Simulation summary

AgIrS2 in P-3m1
functional: GW (G0W0 from HSE06)
calculated smallest valence-to-conduction band gap at the same k-point: 1.525 eV

Ca2TiSe4 in Cmmm
functional: DFT-HSE06
calculated smallest valence-to-conduction band gap at the same k-point: 1.222 eV
median energy of optical transitions: 4.465 eV

ZrPt2SSe5 in P3m1
functional: MN12-SX
calculated smallest valence-to-conduction band gap at the same k-point: 1.478 eV

MgCd4SeTe4 in R3m
functional: GW (G0W0 from r2SCAN)
calculated smallest valence-to-conduction band gap at the same k-point: 1.480 eV

AuCd2GaS4 in I-42m
functional: SCAN0
calculated smallest valence-to-conduction band gap at the same k-point: 2.228 eV

Sn3P2Se6 in P-3, fixed Sn3As2Se6 cell
functional: r2SCAN-L
calculated smallest valence-to-conduction band gap at the same k-point: 0.963 eV

C10H4As2S2 in P21/c
functional: r2SCAN+D4
calculated smallest valence-to-conduction band gap at the same k-point: 1.607 eV

ordered In0.125Ga0.125Al0.75P in Cm
functional: DFT-HSE06
calculated smallest valence-to-conduction band gap at the same k-point: 2.395 eV

ordered Hg0.5Zn0.5O in R-3m, (10-10) plane strained biaxially by -2.4%, remaining dimensions unchanged
functional: WC
calculated smallest valence-to-conduction band gap at the same k-point: 1.020 eV

C2H4N2O2 in P21/c
functional: DD-RSH-CAM
calculated smallest valence-to-conduction band gap at the same k-point: 7.177 eV

LiZnCdGaSe4 in I-4, (110) plane strained biaxially by +2.25%, remaining dimensions unchanged
functional: DFT-HSE06
calculated smallest valence-to-conduction band gap at the same k-point: 2.320 eV
harmonic mean of the directional hole effective masses: 0.419 m₀
total energy per atom referenced to zero strain: 8.112 meV/atom
direction-averaged in-plane stress σ_ip (positive for tension): 2.235 GPa

thortveitite-type Sc2Ge2O7, under 6 GPa
functional: DFT-HSE06
calculated smallest valence-to-conduction band gap at the same k-point: 6.617 eV
median energy of optical transitions: 11.48 eV

C8H8ClNO6 in P-1
functional: SCAN+rVV10
calculated smallest valence-to-conduction band gap at the same k-point: 3.050 eV

TiSn3S8 in P3m1, +1% axial strain in the [1-100] direction
functional: PBE0-1/3
calculated smallest valence-to-conduction band gap at the same k-point: 2.789 eV

BeTe in F-43m, [110] axis strained by +2.4%, remaining dimensions unchanged
functional: DFT-HSE06
calculated smallest valence-to-conduction band gap at the same k-point: 4.274 eV
harmonic mean of the directional hole effective masses: 0.284 m₀
total energy per atom referenced to zero strain: 4.771 meV/atom
σ_uniaxial (tensile > 0): 2.793 GPa
observed: unstrained BeTe (F-43m): smallest direct gap 4.2 eV

ordered HfS0.5Te1.5 in C2/m, biaxial ε_∥ = +3%, (100) plane
functional: HSE06+D3(BJ)
calculated smallest valence-to-conduction band gap at the same k-point: 0.667 eV